Relaxed structures from a DFT study of interstitial H near the interface of HfO2/SiO2 on Si0.75Ge0.25(001) strained to Si

They can include metastable forms and reference structures, such as a clean host or a free molecule. Learned potentials proposed many of the starting structures, and made any amorphous part.

A periodic cell (Ge22H5Hf33O130Si100, charge +1), relaxed in r2SCAN:
290
Lattice="10.8885 0 0 0 10.8885 0 1.0626 -0.3853 38.1647" pbc="T T T"
O 2.845 2.762 0.096
O 8.313 8.132 0.146
Si 4.051 3.86 0.222
Si 9.479 9.267 0.202
Si 1.594 1.746 0.324
Si 2.001 7.052 0.29
Si 4.074 9.385 0.276
Si 7.207 6.976 0.402
Si 7.506 1.798 0.481
Si 9.147 3.568 0.483
Ge 2.828 0.052 1.536
Si 0.247 8.132 1.496
Si 8.518 0.048 1.633
Si 5.681 2.768 1.604
Si 3.073 5.502 1.637
Ge 5.589 8.175 1.629
Ge 8.305 5.383 1.732
Ge 0.067 2.748 1.765
Si 4.298 1.367 2.93
Ge 1.56 4.205 2.991
Si 9.812 6.782 2.956
Si 1.524 9.514 2.964
Ge 7.022 9.608 2.964
Si 6.918 4.082 3.13
Si 4.338 6.8 3.107
Si 9.769 1.286 3.173
Ge 2.935 2.728 4.348
Ge 8.405 8.152 4.339
Si 5.615 0.033 4.367
Si 8.348 2.705 4.422
Si 0.204 5.499 4.429
Si 2.913 8.192 4.364
Si 5.653 5.462 4.507
Si 0.262 10.833 4.463
Si 6.978 1.358 5.746
Si 1.568 6.845 5.749
Si 1.594 1.357 5.794
Si 4.259 4.096 5.777
Si 9.739 4.085 5.772
Si 7.047 6.817 5.812
Si 4.289 9.538 5.76
Si 9.745 9.509 5.766
Ge 8.36 -0.007 7.126
Si 0.214 2.719 7.149
Ge 5.612 2.706 7.134
Si 2.968 0.029 7.157
Ge 2.907 5.472 7.153
Si 8.415 5.461 7.162
Ge 11.071 8.137 7.164
Si 5.66 8.177 7.15
Si 9.746 1.354 8.516
Si 1.545 4.092 8.537
Ge 7.003 4.105 8.527
Si 4.318 6.809 8.535
Si 7.015 9.514 8.541
Ge 1.572 9.555 8.537
Si 4.296 1.358 8.575
Si 9.729 6.785 8.593
Si 5.69 -0.004 9.906
Si 11.041 -0.013 9.91
Ge 8.362 2.683 9.933
Si 2.944 2.776 9.889
Si 11.102 5.434 9.944
Si 5.635 5.452 9.928
Si 8.367 8.174 9.933
Ge 2.964 8.161 9.95
Si 1.554 1.385 11.132
Si 4.311 4.097 11.336
Si 9.708 4.089 11.275
Si 1.569 6.789 11.326
Si 6.973 6.827 11.268
Si 4.367 9.557 11.282
Si 7.023 1.285 11.358
Si 9.705 9.521 11.353
Ge 2.961 0.102 12.514
Ge 11.06 2.645 12.552
Si 5.636 2.643 12.691
Si 2.967 5.49 12.702
Ge 8.361 5.513 12.665
Ge 5.692 8.197 12.739
Si 11.107 8.161 12.686
Si 8.346 -0.055 12.805
Ge 1.562 4.046 13.905
Si 1.646 9.59 13.878
Si 7.157 3.898 13.951
Si 4.292 1.311 14.1
Si 9.8 1.271 14.069
Si 9.767 6.831 14.102
Si 4.173 6.965 14.142
Ge 7.033 9.502 14.362
H 6.088 4.548 14.993
Si 0.566 0.155 15.32
Si 2.651 2.495 15.262
Si 10.929 5.186 15.261
Si 8.772 2.89 15.359
Si 3.237 8.796 15.383
Si 5.065 10.405 15.43
Si 5.649 6.001 15.623
Si 8.261 7.814 15.631
O 1.589 1.355 15.759
O 9.823 4.07 15.814
O 7.087 6.668 15.85
H 0.809 5.8 16.363
O 3.065 3.313 16.602
O 8.132 2.182 16.674
O 11.179 10.232 16.718
H 5.31 -0.05 16.834
O 2.461 8.647 16.844
O 4.998 5.6 17.024
O 8.865 8.052 17.133
Si 1.256 9.354 17.712
O 6.433 3.632 17.926
Si 2.563 3.361 18.15
O 10.016 5.897 18.146
Si 7.793 2.756 18.162
O 1.035 3.952 18.234
Si 5.268 4.68 18.346
Si 9.762 7.481 18.381
O 11.194 8.232 18.378
O 9.175 3.483 18.639
O 2.658 1.875 18.742
O 3.795 4.198 18.834
Si 10.471 4.481 18.822
O 1.935 10.253 18.865
O 7.324 1.589 19.15
O 5.944 5.556 19.507
Si 2.044 0.748 19.717
O 8.973 7.726 19.794
O 11.436 1.279 20.069
O 6.629 10.109 20.146
Si 7.477 0.595 20.419
O 10.699 4.733 20.383
O 9.083 0.327 20.543
Si 6.384 5.191 21.03
O 2.914 0.572 21.055
Si 10.348 1.053 21.221
O 7.825 4.527 21.264
Si 9.184 8.002 21.391
Hf 5.985 8.83 21.495
O 5.275 4.154 21.632
O 6.383 6.678 21.693
O 10.373 8.958 21.699
O 7.049 1.236 21.826
O 3.249 5.762 21.827
Hf 9.711 4.478 22.021
O 4.136 8.237 22.023
O 10.012 2.438 22.067
O 9.308 6.597 22.248
O 7.854 8.601 22.216
O 2.841 3.145 22.342
O 1.54 7.7 22.306
Si 3.873 4.371 22.376
O 10.964 0.276 22.505
Si 3.006 7.194 22.529
O 5.366 10.299 22.751
Hf 3.142 1.038 22.975
O 11.288 4.829 23.314
Hf 0.673 9.234 23.278
Hf 7.576 6.664 23.519
O 2.558 9.958 23.451
Hf 6.563 0.863 23.721
O 4.891 1.975 23.767
O 1.563 1.808 23.887
O 3.82 4.614 24.027
O 6.463 5.03 23.98
Hf 10.412 1.535 24.138
O 8.852 4.878 24.118
O 8.391 1.993 24.173
O 3.34 7.222 24.204
O 5.869 7.639 24.208
Hf 1.829 3.826 24.346
Hf 4.418 9.207 24.304
O 11.455 7.83 24.815
Hf 10.421 6.039 24.912
O 10.623 10.596 24.902
O 8.73 7.469 24.964
O 6.204 10.157 25.063
O 3.699 0.341 25.214
Hf 7.488 3.619 25.18
Hf 5.029 5.936 25.15
O 10.986 3.079 25.423
O 1.371 5.483 25.638
O 6.571 1.679 25.722
Hf 4.533 2.207 25.903
O 2.702 3.006 26.062
O 5.574 4.021 26.085
Hf 2.144 7.321 26.176
O 3.704 8.777 26.199
O 6.694 6.271 26.482
O 3.75 6.032 26.671
O 8.586 9.772 26.695
O 9.78 5.995 26.781
Hf 6.799 -0.25 26.935
O 1.439 0.775 27.011
Hf 8.286 7.591 26.961
O 1.265 9.116 27.032
Hf 10.505 10.418 26.958
O 7.985 3.758 27.069
Hf 3.001 10.475 27.074
O 9.909 1.453 27.19
Hf 0.923 2.713 27.326
O 4.68 0.876 27.515
O 6.484 8.804 27.722
Hf 6.497 4.914 28.056
O 1.932 6.902 28.235
O 9.957 7.945 28.193
O 7.255 1.128 28.36
O 10.376 3.91 28.368
Hf 8.863 2.492 28.542
O 2.231 3.786 28.481
O 4.895 3.65 28.597
Hf 3.362 5.469 28.654
O 8.008 6.171 28.714
Hf 9.94 5.85 28.922
O 5.211 6.376 29.01
O 2.754 9.719 29.029
O 10.608 10.333 29.038
Hf 0.82 8.509 29.144
Hf 5.588 1.876 29.369
O 0.912 1.864 29.507
O 7.286 3.467 29.566
Hf 5.754 8.316 29.555
O 5.398 10.471 29.817
O 3.719 1.499 30.058
O 11.058 6.931 30.28
O 9.265 1.878 30.436
Hf 2.346 2.961 30.362
O 2.898 5.104 30.541
O 7.371 8.192 30.532
Hf 10.888 0.486 30.748
Hf 3.597 10.353 30.681
O 9.524 4.663 30.899
O 4.388 8.459 31.049
O 0.905 9.356 31.051
O 5.84 2.498 31.399
Hf 7.917 3.237 31.557
O 1.936 0.851 31.761
O 1.042 3.683 31.811
Si 10.563 4.498 32.116
Si 7.697 8.397 32.101
O 3.488 3.372 32.233
O 7.06 4.922 32.232
Hf 11.149 7.861 32.302
O 9.867 0.086 32.437
O 2.379 7.205 32.422
O 9.157 7.838 32.372
O 7.445 9.946 32.466
Hf 2.5 5.177 32.616
Si 4.82 2.593 32.673
O 7.792 1.7 32.794
O 11.219 5.806 32.786
O 6.484 7.584 32.917
O 3.2 9.829 32.859
O 4.251 1.109 33.047
Si 8.393 0.238 33.077
Si 2.737 0.468 33.148
O 4.708 5.934 33.099
Hf 4.04 7.943 33.12
O 9.742 3.576 33.213
Si 6.358 5.931 33.245
O 5.43 3.312 34.006
O 11.19 8.71 34.097
O 1.913 0.772 34.467
O 2.422 5.174 34.58
O 8.249 0.049 34.702
O 7.17 5.829 34.66
Si 9.964 3.422 34.872
O 3.402 7.59 34.98
O 11.492 2.876 35.215
O 8.777 2.492 35.421
O 9.625 4.9 35.42
O 9.248 7.457 35.406
O 3.476 2.534 35.491
Si 5.103 2.786 35.529
Si 10.748 8.122 35.523
Si 1.942 1.955 35.583
Si 8.476 6.047 35.611
Si 2.425 6.426 35.598
Si 7.792 1.224 35.708
O 6.18 1.553 35.671
O 11.809 6.96 35.895
O 5.439 3.78 36.785
O 10.807 9.199 36.775
O 1.847 1.264 37.049
O 2.839 5.847 37.068
O 7.864 5.968 37.117
O 8.115 0.754 37.214
H 5.793 9.573 37.238
H 10.718 3.628 37.338
O 4.021 7.902 37.974

A periodic cell (Ge22H5Hf33O130Si100, charge +1), relaxed in r2SCAN:
290
Lattice="10.8885 0 0 0 10.8885 0 1.0626 -0.3853 38.1647" pbc="T T T"
O 2.836 2.764 0.087
O 8.304 8.134 0.138
Si 4.043 3.86 0.223
Si 9.471 9.268 0.204
Si 1.586 1.748 0.323
Si 1.991 7.054 0.292
Si 4.062 9.388 0.281
Si 7.199 6.977 0.401
Si 7.497 1.8 0.484
Si 9.135 3.57 0.486
Ge 2.817 0.054 1.541
Si 0.236 8.132 1.502
Si 8.506 0.048 1.636
Si 5.67 2.768 1.608
Si 3.062 5.502 1.638
Ge 5.579 8.175 1.629
Ge 8.293 5.385 1.735
Ge 0.058 2.749 1.763
Si 4.285 1.371 2.938
Ge 1.548 4.206 2.994
Si 9.799 6.784 2.963
Si 1.511 9.518 2.97
Ge 7.01 9.609 2.968
Si 6.907 4.085 3.135
Si 4.326 6.802 3.11
Si 9.757 1.289 3.175
Ge 8.39 8.153 4.348
Si 5.602 0.035 4.373
Ge 2.92 2.731 4.356
Si 8.336 2.707 4.428
Si 0.191 5.5 4.434
Si 2.902 8.194 4.369
Si 5.64 5.466 4.514
Si 0.248 10.837 4.47
Si 1.577 1.362 5.804
Si 6.966 1.359 5.753
Si 4.247 4.098 5.784
Si 9.723 4.089 5.78
Si 1.555 6.846 5.754
Si 7.029 6.823 5.825
Si 4.274 9.541 5.769
Si 9.729 9.512 5.774
Ge 8.344 -0.006 7.137
Ge 5.598 2.707 7.143
Si 2.954 0.034 7.167
Si 11.084 2.724 7.162
Ge 2.894 5.474 7.161
Si 8.397 5.464 7.171
Ge 11.056 8.139 7.169
Si 5.642 8.186 7.168
Si 9.724 1.358 8.529
Si 1.531 4.099 8.549
Ge 6.985 4.107 8.539
Si 4.297 6.814 8.55
Ge 1.553 9.56 8.543
Si 4.283 1.359 8.588
Si 9.71 6.791 8.599
Si 6.997 9.525 8.563
Si 5.679 0.013 9.938
Si 11.021 -0.011 9.919
Si 2.932 2.78 9.898
Si 5.616 5.457 9.94
Si 8.35 8.175 9.946
Ge 8.339 2.683 9.951
Si 11.083 5.442 9.951
Ge 2.938 8.169 9.964
Si 1.543 1.381 11.136
Si 4.294 4.1 11.35
Si 9.694 4.094 11.275
Si 1.528 6.81 11.342
Si 6.97 6.815 11.284
Si 4.353 9.554 11.294
Si 6.993 1.316 11.408
Si 9.68 9.53 11.367
Ge 2.943 0.097 12.524
Ge 11.037 2.637 12.544
Si 2.95 5.517 12.688
Ge 8.334 5.465 12.677
Ge 5.673 8.179 12.748
Si 11.063 8.175 12.724
Si 8.323 -0.052 12.827
Si 5.636 2.706 12.753
Ge 1.526 4.075 13.876
Si 1.632 9.597 13.906
Si 4.275 1.321 14.098
Si 9.77 1.295 14.081
Si 7.007 4.05 14.124
Si 9.692 6.829 14.116
Si 4.193 6.908 14.169
Ge 7.004 9.488 14.381
Si 2.623 2.522 15.218
Si 0.559 0.194 15.342
Si 8.72 2.936 15.34
Si 10.894 5.202 15.252
Si 5.851 5.724 15.315
Si 3.24 8.763 15.382
Si 5.036 10.406 15.432
Si 8.175 7.772 15.68
O 1.565 1.418 15.8
O 9.809 4.078 15.826
O 6.96 6.686 16.016
H 0.789 5.804 16.353
H 4.139 4.65 16.523
O 3.069 3.403 16.569
O 8.183 2.157 16.676
O 11.197 10.258 16.743
H 5.277 -0.055 16.841
O 4.961 5.183 16.788
O 2.457 8.62 16.849
O 8.844 8.03 17.154
Si 1.259 9.34 17.709
O 6.528 3.57 18.016
Si 2.566 3.332 18.141
Si 7.895 2.681 18.178
O 10.013 5.879 18.171
O 1.074 3.96 18.255
Si 5.336 4.565 18.362
Si 9.758 7.469 18.386
O 11.189 8.221 18.371
O 2.676 1.831 18.667
O 9.257 3.422 18.67
O 3.839 4.141 18.811
Si 10.502 4.477 18.842
O 1.948 10.217 18.878
O 7.405 1.508 19.14
O 5.938 5.595 19.422
Si 2.072 0.727 19.692
O 8.985 7.722 19.807
O 0.587 1.29 20.052
O 6.671 10.068 20.146
Si 7.536 0.539 20.425
O 10.741 4.738 20.399
O 9.142 0.279 20.552
O 2.961 0.585 21.02
Si 6.404 5.216 20.965
Si 10.393 1.044 21.209
O 7.841 4.539 21.18
Si 9.193 7.997 21.4
Hf 5.994 8.823 21.504
O 5.286 4.182 21.557
O 6.401 6.686 21.645
O 10.372 8.958 21.728
O 7.1 1.196 21.821
O 3.252 5.765 21.804
O 10.026 2.426 22.046
Hf 9.713 4.468 22.011
O 4.139 8.234 21.987
O 9.316 6.585 22.244
O 7.864 8.589 22.234
O 2.875 3.14 22.303
Si 3.894 4.377 22.339
O 1.546 7.7 22.3
O 11.031 0.283 22.488
Si 3.014 7.196 22.512
O 5.361 10.308 22.746
Hf 3.171 1.038 22.948
O 11.296 4.814 23.299
Hf 0.693 9.236 23.28
O 2.583 9.961 23.435
Hf 7.588 6.667 23.511
Hf 6.584 0.853 23.716
O 4.914 1.974 23.751
O 1.598 1.816 23.87
O 3.842 4.615 23.991
O 6.474 5.028 23.951
Hf 10.44 1.54 24.12
O 8.862 4.871 24.101
O 8.414 1.993 24.163
O 3.353 7.226 24.186
O 5.876 7.641 24.172
Hf 1.853 3.829 24.329
Hf 4.426 9.215 24.303
O 11.467 7.829 24.812
Hf 10.435 6.034 24.898
O 10.641 10.603 24.887
O 8.743 7.463 24.952
Hf 5.041 5.934 25.128
O 6.226 10.15 25.053
O 3.722 0.335 25.208
Hf 7.5 3.616 25.164
O 11.009 3.073 25.409
O 1.388 5.481 25.617
O 6.588 1.675 25.711
Hf 4.548 2.201 25.894
O 2.723 3.011 26.046
O 5.587 4.019 26.059
Hf 2.158 7.317 26.169
O 3.717 8.774 26.194
O 6.707 6.271 26.457
O 3.764 6.026 26.653
O 8.605 9.77 26.683
O 9.798 5.993 26.767
Hf 6.818 -0.252 26.928
Hf 10.523 10.422 26.949
O 1.459 0.776 26.998
Hf 8.302 7.589 26.952
O 1.28 9.117 27.025
O 7.997 3.758 27.053
Hf 3.017 10.472 27.073
O 9.927 1.455 27.183
Hf 0.938 2.714 27.317
O 4.697 0.875 27.507
O 6.502 8.803 27.713
Hf 6.511 4.914 28.037
O 1.948 6.9 28.223
O 9.971 7.94 28.184
O 7.271 1.129 28.349
O 10.391 3.912 28.355
Hf 8.877 2.494 28.534
O 2.247 3.782 28.469
O 4.912 3.649 28.574
Hf 3.377 5.465 28.643
O 8.02 6.172 28.695
Hf 9.953 5.849 28.916
O 5.225 6.376 28.993
O 2.766 9.721 29.026
O 10.62 10.331 29.025
Hf 0.832 8.508 29.138
Hf 5.602 1.878 29.36
O 0.922 1.863 29.494
Hf 5.766 8.316 29.547
O 7.298 3.471 29.552
O 5.414 10.473 29.807
O 3.732 1.503 30.045
O 11.073 6.928 30.269
O 9.277 1.88 30.425
Hf 2.355 2.96 30.355
O 2.913 5.101 30.529
O 7.38 8.187 30.524
Hf 10.898 0.485 30.741
Hf 3.616 10.358 30.676
O 9.533 4.667 30.886
O 4.401 8.461 31.04
O 0.906 9.356 31.043
O 5.846 2.506 31.388
Hf 7.925 3.241 31.55
O 1.945 0.853 31.749
O 1.049 3.686 31.798
Si 10.571 4.5 32.106
Si 7.705 8.395 32.094
O 3.494 3.371 32.225
O 7.067 4.924 32.223
Hf 11.157 7.863 32.302
O 9.875 0.09 32.427
O 2.387 7.206 32.411
O 9.166 7.833 32.361
O 7.457 9.945 32.456
Hf 2.509 5.178 32.61
Si 4.827 2.595 32.665
O 7.797 1.699 32.777
O 11.228 5.808 32.777
O 3.206 9.831 32.848
O 6.492 7.585 32.91
O 4.26 1.107 33.028
Si 8.4 0.239 33.07
Si 2.744 0.47 33.139
O 4.715 5.935 33.089
Hf 4.047 7.944 33.117
O 9.746 3.579 33.201
Si 6.365 5.93 33.24
O 5.433 3.313 34
O 11.19 8.714 34.092
O 1.918 0.774 34.455
O 2.43 5.178 34.571
O 8.253 0.053 34.693
O 7.173 5.828 34.654
Si 9.967 3.424 34.864
O 3.406 7.591 34.972
O 11.495 2.876 35.203
O 8.777 2.494 35.406
O 9.628 4.902 35.409
O 9.248 7.458 35.397
O 3.478 2.533 35.478
Si 5.105 2.787 35.526
Si 10.748 8.125 35.52
Si 1.944 1.955 35.576
Si 8.478 6.048 35.608
Si 2.428 6.428 35.594
Si 7.795 1.227 35.703
O 6.182 1.554 35.659
O 11.81 6.96 35.879
O 5.437 3.777 36.783
O 10.807 9.196 36.774
O 1.846 1.264 37.041
O 2.836 5.851 37.065
O 7.866 5.967 37.112
O 8.115 0.761 37.209
H 5.78 9.578 37.243
H 10.7 3.624 37.335
O 4.008 7.906 37.974

A periodic cell (Ge22H5Hf33O130Si100, charge -1), relaxed in r2SCAN:
290
Lattice="10.8885 0 0 0 10.8885 0 1.0626 -0.3853 38.1647" pbc="T T T"
O 2.848 2.756 0.059
O 8.317 8.124 0.109
Si 4.05 3.857 0.223
Si 9.478 9.265 0.201
Si 1.599 1.742 0.327
Si 2.001 7.052 0.294
Si 4.074 9.377 0.27
Si 7.208 6.975 0.402
Si 7.505 1.795 0.487
Si 9.146 3.562 0.479
Ge 2.833 0.046 1.531
Si 0.248 8.133 1.496
Si 8.517 0.044 1.633
Si 5.681 2.767 1.603
Si 3.071 5.499 1.635
Ge 5.591 8.175 1.625
Ge 8.309 5.382 1.725
Ge 0.071 2.749 1.758
Si 4.3 1.364 2.928
Ge 1.561 4.204 2.992
Si 9.813 6.782 2.955
Si 1.527 9.515 2.964
Ge 7.024 9.605 2.966
Si 6.922 4.083 3.128
Si 4.34 6.798 3.104
Si 9.772 1.286 3.169
Ge 2.938 2.726 4.343
Ge 8.407 8.15 4.34
Si 5.618 0.033 4.367
Si 8.351 2.705 4.422
Si 0.205 5.501 4.429
Si 2.917 8.191 4.364
Si 5.655 5.463 4.505
Si 0.266 10.837 4.462
Si 6.981 1.358 5.747
Si 1.571 6.845 5.75
Si 1.599 1.362 5.793
Si 4.263 4.091 5.772
Si 9.739 4.089 5.775
Si 7.046 6.82 5.814
Si 4.292 9.539 5.763
Si 9.748 9.511 5.762
Ge 8.365 -0.008 7.126
Si 0.222 2.726 7.149
Ge 5.614 2.707 7.136
Ge 2.911 5.465 7.148
Si 2.976 0.038 7.157
Si 8.41 5.465 7.165
Ge 11.073 8.142 7.161
Si 5.664 8.181 7.158
Si 9.75 1.361 8.509
Si 1.551 4.096 8.546
Ge 6.998 4.109 8.532
Si 4.323 6.797 8.53
Ge 1.575 9.565 8.526
Si 4.303 1.361 8.586
Si 9.725 6.794 8.59
Si 7.019 9.522 8.551
Si 5.711 0.014 9.924
Si 11.045 -0.004 9.902
Ge 8.371 2.688 9.923
Si 2.956 2.783 9.902
Si 5.628 5.448 9.943
Si 11.099 5.448 9.938
Ge 2.965 8.161 9.921
Si 8.365 8.174 9.945
Si 1.559 1.382 11.132
Si 4.383 9.53 11.25
Si 9.705 4.104 11.26
Si 1.563 6.815 11.31
Si 6.986 6.809 11.283
Si 7.033 1.331 11.382
Si 4.311 4.096 11.372
Si 9.705 9.54 11.352
Ge 2.979 0.061 12.47
Ge 11.046 2.658 12.527
Si 5.681 2.691 12.746
Ge 8.336 5.449 12.685
Si 2.952 5.531 12.686
Ge 5.67 8.164 12.738
Si 11.102 8.184 12.688
Si 8.368 -0.024 12.814
Ge 1.538 4.071 13.854
Si 1.655 9.61 13.876
Si 4.31 1.268 14.019
Si 9.811 1.329 14.087
Si 6.976 4.077 14.148
Si 9.736 6.836 14.069
Si 4.221 6.876 14.175
Ge 7.038 9.496 14.327
H 4.097 3.83 14.745
Si 2.936 2.745 15.155
Si 10.916 5.201 15.215
Si 0.709 0.324 15.288
Si 8.715 2.976 15.315
Si 3.264 8.749 15.334
Si 5.797 5.692 15.436
Si 5.059 10.386 15.364
O 1.754 1.507 15.607
Si 8.214 7.792 15.603
O 9.807 4.113 15.822
O 7.028 6.71 15.872
H 0.8 5.811 16.32
O 8.15 2.226 16.664
O 3.053 3.313 16.689
O 11.314 10.397 16.708
H 5.303 -0.054 16.767
O 2.48 8.64 16.817
O 5.11 5.395 16.897
O 8.858 8.068 17.106
Si 1.307 9.409 17.655
O 6.411 3.506 18.114
Si 7.831 2.728 18.161
Si 2.569 3.385 18.189
O 10.053 5.946 18.172
O 1.035 3.965 18.299
Si 5.269 4.641 18.297
Si 9.778 7.535 18.334
O 11.183 8.335 18.336
O 9.175 3.517 18.672
Si 10.473 4.513 18.814
O 2.68 1.926 18.863
O 3.791 4.252 18.879
O 2.017 10.243 18.86
O 7.492 1.483 19.121
O 5.941 5.57 19.461
Si 2.06 0.728 19.712
O 9.006 7.76 19.786
O 11.421 1.2 20.054
O 6.635 10.076 20.147
Si 7.509 0.548 20.415
O 10.682 4.758 20.396
O 9.088 0.221 20.667
Si 6.359 5.175 20.969
O 2.892 0.531 21.086
Si 10.37 1 21.231
O 7.8 4.524 21.28
Si 9.182 7.983 21.38
Hf 5.979 8.787 21.456
O 5.261 4.141 21.609
O 6.348 6.647 21.684
O 7.027 1.228 21.797
O 3.228 5.745 21.837
O 10.345 8.941 21.778
Hf 9.693 4.447 21.991
O 10.024 2.398 22.066
O 4.132 8.221 22.077
O 9.302 6.571 22.241
O 7.831 8.555 22.205
O 2.823 3.128 22.346
O 1.531 7.684 22.328
Si 3.865 4.349 22.356
O 11.034 0.266 22.521
Si 2.994 7.17 22.544
O 5.388 10.256 22.739
Hf 3.12 1.016 22.971
O 11.271 4.802 23.318
Hf 0.675 9.221 23.301
Hf 7.562 6.616 23.483
O 2.568 9.934 23.483
Hf 6.557 0.843 23.684
O 4.883 1.946 23.751
O 1.567 1.802 23.918
O 3.822 4.584 24.018
O 6.451 4.99 23.99
Hf 10.415 1.528 24.123
O 8.84 4.854 24.123
O 8.388 1.971 24.164
O 3.327 7.186 24.221
O 5.865 7.594 24.219
Hf 1.826 3.817 24.338
Hf 4.431 9.17 24.283
O 11.441 7.815 24.837
Hf 10.411 6.02 24.895
O 8.707 7.437 24.948
O 10.611 10.59 24.907
Hf 5.022 5.906 25.149
O 6.204 10.136 25.052
O 3.7 0.331 25.228
Hf 7.487 3.594 25.175
O 10.976 3.064 25.429
O 1.36 5.468 25.637
O 6.565 1.658 25.708
Hf 4.527 2.187 25.883
O 2.7 2.998 26.067
O 5.573 3.998 26.103
Hf 2.141 7.304 26.173
O 3.701 8.759 26.193
O 6.682 6.258 26.495
O 3.743 6.007 26.675
O 8.585 9.753 26.687
O 9.767 5.98 26.771
Hf 6.802 -0.256 26.912
Hf 8.279 7.57 26.939
O 1.438 0.759 27.015
O 1.266 9.106 27.034
Hf 10.504 10.402 26.953
O 7.981 3.742 27.07
Hf 3.006 10.46 27.063
O 9.907 1.435 27.198
Hf 0.923 2.7 27.316
O 4.678 0.876 27.517
O 6.471 8.806 27.716
Hf 6.493 4.899 28.055
O 1.93 6.89 28.236
O 9.959 7.932 28.179
O 7.251 1.118 28.352
O 10.374 3.898 28.363
Hf 8.861 2.48 28.537
O 2.222 3.778 28.482
O 4.887 3.654 28.622
Hf 3.363 5.456 28.654
O 8.007 6.156 28.714
Hf 9.938 5.84 28.908
O 5.208 6.373 29.012
O 2.757 9.706 29.029
O 10.602 10.318 29.04
Hf 0.818 8.496 29.139
Hf 5.583 1.863 29.363
O 0.908 1.852 29.509
Hf 5.748 8.313 29.546
O 7.283 3.452 29.564
O 5.396 10.472 29.826
O 3.712 1.491 30.054
O 11.051 6.92 30.273
O 9.263 1.865 30.433
Hf 2.342 2.953 30.358
O 2.89 5.095 30.542
O 7.366 8.19 30.521
Hf 10.884 0.474 30.745
Hf 3.591 10.347 30.68
O 9.521 4.65 30.892
O 4.385 8.453 31.046
O 0.904 9.344 31.048
O 5.834 2.488 31.395
Hf 7.913 3.226 31.553
O 1.932 0.837 31.759
O 1.037 3.669 31.809
Si 10.558 4.485 32.111
Si 7.694 8.387 32.091
O 3.484 3.361 32.23
O 7.056 4.915 32.22
Hf 11.147 7.851 32.3
O 9.864 0.076 32.434
O 2.374 7.193 32.416
O 9.154 7.826 32.356
O 7.444 9.935 32.462
Hf 2.494 5.164 32.617
Si 4.816 2.583 32.671
O 7.786 1.686 32.782
O 11.215 5.794 32.779
O 6.482 7.574 32.906
O 3.196 9.818 32.858
O 4.248 1.096 33.036
Si 8.389 0.228 33.077
Si 2.734 0.457 33.148
O 4.707 5.925 33.092
Hf 4.036 7.931 33.117
O 9.734 3.566 33.206
Si 6.357 5.92 33.24
O 5.429 3.302 33.999
O 11.181 8.708 34.086
O 1.908 0.763 34.462
O 2.424 5.17 34.576
O 7.17 5.821 34.649
O 8.243 0.042 34.698
Si 9.96 3.414 34.871
O 3.397 7.583 34.969
O 11.491 2.867 35.196
O 8.768 2.484 35.404
O 9.621 4.896 35.405
O 9.243 7.452 35.383
O 3.471 2.529 35.466
Si 5.099 2.782 35.53
Si 10.741 8.121 35.518
Si 1.94 1.947 35.583
Si 8.473 6.043 35.61
Si 2.421 6.421 35.6
Si 7.787 1.216 35.711
O 6.175 1.544 35.657
O 11.8 6.95 35.867
O 5.439 3.779 36.773
O 10.808 9.195 36.762
O 1.849 1.257 37.041
O 2.829 5.846 37.064
O 7.861 5.967 37.108
O 8.115 0.75 37.209
H 5.787 9.561 37.223
H 10.7 3.608 37.321
O 4.024 7.892 37.953
